Computed values

## SiCO4 (space group P21), +0.8% biaxial strain in the (010) plane
DFT (PBE) results
computed direct band gap: 6.404 eV